Simulation summary

crystal	system	theory	remark	result
zinc-blende CdTe	chlorine–sodium complex (Cl_Te–Na_Cd), charge 0, C3v symmetry	PBEsol at r2SCAN's lattice	the cell may be too small	length of the Cl–Na bond at the defect center in a supercell of 64 lattice sites with single-k-point sampling 2.727 angstrom
bare Rh(111) surface	band of the antisymmetric N-C stretch of CH3 bonded to N (mixed with the rock of CH3 bonded to N; the lower in wavenumber of 2 such; one mode per cell) at the reacting site after the step SiMe3(NMe2) → SiMe3* + NMe2*, 1.0 nm² cell	r2SCAN+rVV10	the product may have lower forms	mean bond distance of the stretching bonds 1.466 angstrom; k_∥ (Cartesian, interatomic, along the bond) 17.8 eV/Å²; portion of the band attributable to the stated motion 48 %
reaction SiHCl₃* → SiHCl₂* + Cl* on Si-terminated tetragonal MoSi₂(112) precovered with 1.8 C₆H₆ per nm²	1.65 nm² cell	optB88-vdW//rev-vdW-DF2	the same calculation in rev-vdW-DF2 missed its lab check on clean surfaces' barriers; a lower path may have been missed; the saddle is mainly another motion than the bond's breaking	E_a from the adsorbed reactant 0.53 eV; E_TS − E(gas-phase reactant) -0.22 eV
gas-phase dissociative electron attachment e⁻ + Mg(NEt2)(OH) → Mg(NEt2)⁻ + OH	-	CCSD(T)//ωB97X-D3(BJ)	not checked against measurements	thermodynamic energy threshold E_thr at 0 K 3.70 eV
a-HfO₂-coated a-InGa₃Zn₂O₈	Hf atom (bonded to 6 O at 2.00 to 2.25 Å; 2.6 Å from the defect's centre; 0.1 Å into the amorphous HfO2 from the interface) at an O vacancy (charge +2; 2.0 Å into the amorphous HfO2 from the interface) in a stack	r2SCAN ΔSCF on HSE06 geometries	atoms' shifts narrowly missed their lab check; one small model of the interface; the frozen core made Hf's shifts 21% too large in test molecules	Hf 4f core-level shift (CLS) referenced to the same atom in the defect-free cell 0.74 eV
Ru(0001), with a full layer of H in fcc hollows	Si atom (bonded to 4 H, and to 3 Ru of the surface) of intact adsorbed SiH3, coverage 0.99 per nm²	PBEsol ΔSCF on r2SCAN+rVV10 geometries	not checked against measurements; a bond of the surface opens	XPS chemical shift of Si 2p3/2 vs. Si bonded to 4 H in SiH₄(g) (adsorbate-free surface work function added) -2.08 eV
excess oxygen atom in a-Ta₃₆Si₁₄N₅₀	in one cell, at the highest saddle of the easiest endless path, with nearby atoms Si 1.67, Ta 2.02, Ta 2.08 Å away, without zero-point energy	DFT-r2SCAN	not checked against measurements; a most stable site has a host atom moved to another place, and a lower one may have been missed; one hop may have a higher saddle; the chain of hops may not join up in DFT; for H in metallic glasses such barriers are mostly above the measured ones; a learned potential made the glass	activation energy for diffusion 2.27 eV
V_O–S complex near the a-SiO₂/a-InGaZnO₄ interface	0.3 Å into the amorphous SiO2 from interface 1	DFT-HSE06	one site in one model; its depth differs with its charge	net spin moment, q = +2 0.00 Bohr magnetons; S–O bond length, the shortest bond of the S atom, in charge state +2 1.687 angstrom; intrinsic atomic orbital (IAO) partial charge of S in charge state +2 0.11 e